Simulation summary

r2SCAN+rVV10 gives the etch step (*Si)2(*SiH)SiF + H2O2(g) → (*Si)2SiF(OH) + *SiH(OH) (H2O2 breaking the Si-Si dimer bond) on Si(100)-(2×1):H with one H on each dimer atom (1.18 nm² surface cell) (remark: not checked against measurements) an adsorption energy before reaction (negative if bound) of -0.32 eV and a reaction energy (from the separated reactants to the product, at the best site found) of -5.61 eV. a collision-limit estimate on ωB97M(2)//PBE0-D3(BJ) gives the gas-phase reaction VCl3I → VCl3 + I (remark: not checked against measurements) a log10 of an upper bound on the high-pressure rate constant in s⁻¹ (200 °C) of -4.5, a log10 of an upper bound on the high-pressure rate constant in s⁻¹ (300 °C) of -0.9 and a log10 of an upper bound on the high-pressure rate constant in s⁻¹ (400 °C) of 1.7. harmonic transition-state theory on rev-vdW-DF2 predicts that the elementary step RuH2(PF3)4(ads) + H(ads) → RuH(PF3)4(ads) + H2(ads) on the Al-terminated (100) surface of RuAl (remark: this method missed its lab check on barriers) has a log10 of the forward rate constant in s⁻¹ (200 °C, per site at unit coverages) of 12.1, a log10 of the forward rate constant in s⁻¹ (300 °C, per site at unit coverages) of 12.1, a log10 of the forward rate constant in s⁻¹ (400 °C, per site at unit coverages) of 12.2 and a log10 of the backward rate constant in s⁻¹ (300 °C, per site at unit coverages) of 2.2. RPBE ΔSCF on r2SCAN+rVV10 geometries gives a C atom (in C5CrO5; bonded to O and Cr; one of 4 alike) of reacted Cr(CO)6 (split into C5CrO5 (on Ni and Si) and CO (on Ni)) on bare NiSi(010), in the setting Pnma, whose b is the shortest axis (coverage 0.89 per nm²) (remark: its lab check passed, but had no case like this; the thin slab distorts; the surface is metastable, as it has a lower form; other products may be lower) a core-level C 1s binding energy (from the Fermi level, calibrated to one measured line) of 286.08 eV. harmonic transition-state theory on r2SCAN+rVV10//rev-vdW-DF2 gives the reaction Ti(NH2)F2* → Ti(NH2)F* + F* on N/Ti-terminated TiN(100) (remark: the same calculation in rev-vdW-DF2 missed its lab check on barriers) a log10 of the forward rate constant in s⁻¹ (200 °C) of -2.6, a log10 of the forward rate constant in s⁻¹ (300 °C) of 0.1, a log10 of the forward rate constant in s⁻¹ (400 °C) of 1.9 and a log10 of the backward rate constant in s⁻¹ (300 °C, per site at unit coverages) of 5.5. RPBE predicts that the Ti-terminated rock-salt TiN(111) / L12 Al3Sc(111) junction (lowest layer listed first, 4 and 1 surface cells matched, strain within 1.8%, close-packed rows parallel) (remark: the same calculation in r2SCAN missed its lab check; an idealized interface) has a work of adhesion (between the lower TiN and the upper Al3Sc) of 3.41 J/m². transition-state theory on HSE06-D3(BJ)//r2SCAN+rVV10 predicts that the etch step (*N)2(*NH)Si(NH2) + COF2(g) → (*N)2(*NH)SiF + NH2(COF)(g) (COF2 replacing NH2) on beta-Si3N4 (0001) surface bearing 6.0 NH2 and 6.0 NH per nm² (1.50 nm² surface cell) (remark: r2SCAN+rVV10 missed its lab check on barriers; a barrierless path may exist) has a log10 of the rate of crossing the barrier in s⁻¹ (from the gas at 1 Torr, per free site, 25 °C) of -3.3, a log10 of the rate of crossing the barrier in s⁻¹ (from the gas at 1 Torr, per free site, 250 °C) of -1.8, a log10 of the rate of crossing the barrier in s⁻¹ (from the gas at 1 Torr, per free site, 600 °C) of -0.9, a log10 of the rate constant of crossing the barrier in s⁻¹ (from the adsorbed state, 25 °C) of 1.6, a log10 of the rate constant of crossing the barrier in s⁻¹ (from the adsorbed state, 250 °C) of 6.2 and a log10 of the rate constant of crossing the barrier in s⁻¹ (from the adsorbed state, 600 °C) of 8.7. r2SCAN+rVV10 with PBEsol's Born charges and ε∞ gives rutile-type TiO2 with 2 substitutional Al on the Ti sublattice and 1 vacancy on the O sublattice per 16-formula-unit cell (lowest arrangement found, (110) film at -1% biaxial strain, space group Fmm2, the ideal rutile cell's axes a ≤ b, single domain at 0 K and fixed strain) (remark: this method missed its lab check; the rutile cell can't hold a distortion that may lower it; functionals disagree on how polar it is; for one orientation of the dopants; seems to include a switch that may be irreversible; the cell is polar, so this may be a frozen ferroelectric's response; undoped rutile TiO2 comes out much too soft) a permittivity between fields of ±1 MV/cm (normal to the film) of 131, a polarization induced by 1 MV/cm (normal to the film, in the stiffer sense) of 5.97 μC/cm² and an energy density stored at 1 MV/cm (normal to the film, in the stiffer sense) of 2.62 J/cm³. r2SCAN (VASP) gives Tl substituting for Ga at the (110) antiphase boundary in GaSb in F-43m (net charge 0 e) a relaxation volume (far from the fault) of 14.3 Å³. r2SCAN+rVV10 gives a top Y atom (originally bonded to 8 F) carrying 1 C2H5 (the surface has 1 F fewer) on (010) YF3 surface (1.66 nm² surface cell) a Bader charge of the Y atom of 2.35 e, a total Bader charge of the ligands of -0.63 e, an outward displacement of the Y atom of 0.02 Å, a length of the Y atom's shortest bond to the surface of 2.24 Å and a number of the Y atom's remaining bonds to the surface of 7. r²SCAN predicts that Ar substituting for Cu in an off-center position in Al2Cu in I4/mcm (remark: not checked against measurements; a host atom left its site as it relaxed) has a formation energy relative to that of Ar's most stable site (extreme Cu-rich limit, where a native defect costs no energy) of 2.73 eV, a formation energy relative to that of Ar's most stable site (extreme Al-rich limit, where a native defect costs no energy) of 1.40 eV and a formation energy relative to that of Ar's most stable site (chemical potentials midway between their two extremes) of 2.07 eV. r2SCAN + dilute-defect thermodynamics with r2SCAN vibrations predicts that a native silicon interstitial in Si2Ti in Fddd (most favourable hollow-site position identified, excluding dumbbell configurations, axes labelled by increasing length from a to c) (remark: not checked against measurements) has a log10 of the equilibrium concentration per lattice site at 400 °C (stoichiometric crystal) of -16.3, a log10 of the equilibrium concentration per lattice site at 400 °C (0.2 at.% excess Si) of -10.3 and a log10 of the equilibrium concentration per lattice site at 400 °C (0.2 at.% excess Ti) of -20.9.